r2SCAN+rVV10 + transition-state theory with a kT/h prefactor run on regular Si-O bond near the interface of nitrided SiO2 on Si(001), 0.9 Å into the amorphous SiO2 from interface 1, total charge 0, reaction: among the atoms of Si-O + H2O, a step that breaks O-H and forms Si-O and O-H (remark: one path at one site in one model; a more direct path may be much lower; a higher saddle may be missing; the reactants have a lower arrangement; not checked against measurements) finished: log10 of the ZPE-corrected forward rate constant in s⁻¹ at 125 °C = -11.9, log10 of the ZPE-corrected forward rate constant in s⁻¹ at 400 °C = -1.5
HSE06 + transition-state theory with a kT/h prefactor run on an O vacancy near the interface of Al-doped HfO2/SiO2 on Si(001), 0.8 Å into the amorphous SiO2 from interface 2, the first interface of SiO2 with HfO2, total charge 0, reaction: Si-Si + H2O → Si-OH + H-Si (remark: one path at one site in one model; an end point may not be fully relaxed; may include a change elsewhere in the stack; not checked against measurements) finished: log10 of the ZPE-corrected forward rate constant in s⁻¹ at 125 °C = -5.5, log10 of the ZPE-corrected forward rate constant in s⁻¹ at 400 °C = 2.3, log10(k_rev/s⁻¹) with zero-point energy correction at 125 °C = -22.3, log10(k_rev/s⁻¹) with zero-point energy correction at 400 °C = -7.7
HISS + transition-state theory with a kT/h prefactor run on regular O atom near the interface of SiO2 on Si0.75Ge0.25(001) strained to Si, 0.5 Å into the amorphous SiO2 from interface 1, total charge +1, reaction: H in a bond of the channel → H on the interface's O (remark: one path at one site in one model; the reactants have a lower arrangement; not checked against measurements) finished: log10 of the ZPE-corrected forward rate constant in s⁻¹ at 125 °C = -6.4, log10 of the ZPE-corrected forward rate constant in s⁻¹ at 400 °C = 1.7
RPBE + transition-state theory with a kT/h prefactor run on •Si≡C_3 centre near the polar-face 4H-SiC/SiO2 interface, 0.8 Å into the 4H-SiC from interface 1, the Si face, (0001), of 4H-SiC against SiO2, total charge 0, reaction: Si-H + H′2 → Si-H′ + HH′ (remark: one path at one site in one model; an end point may not be fully relaxed; the reactants have a lower arrangement; the same calculation in HSE06 missed its lab check) finished: log10 of the ZPE-corrected forward rate constant in s⁻¹ at 125 °C = -18.5, log10 of the ZPE-corrected forward rate constant in s⁻¹ at 400 °C = -5.4
HISS + transition-state theory with a kT/h prefactor run on V_O near the interface of HfO2/SiO2 on Si0.75Ge0.25(001) pseudomorphically strained to Si, 0.3 Å into the Si0.75Ge0.25 from interface 1, the upper (001) face of Si0.75Ge0.25 against SiO2, total charge 0, reaction: Si-Si + H2O → Si-OH + H-Si (remark: one path at one site in one model; the molecule starts bonded to another atom; not checked against measurements) finished: log10 of the ZPE-corrected forward rate constant in s⁻¹ at 125 °C = -29.5, log10 of the ZPE-corrected forward rate constant in s⁻¹ at 400 °C = -11.9
HISS + transition-state theory with a kT/h prefactor run on O vacancy in the near-interface region of SiO2 on strained Si0.5Ge0.5(001) (matched to Si), 2.0 Å into the amorphous SiO2 from interface 1, total charge +1, reaction: among the atoms of Si-H-Si, a step that breaks Si-H and forms Si-Si and O-H (remark: one path at one site in one model; a more direct path may be much lower; not checked against measurements) finished: log10 of the ZPE-corrected forward rate constant in s⁻¹ at 125 °C = -24.2, log10 of the ZPE-corrected forward rate constant in s⁻¹ at 400 °C = -8.8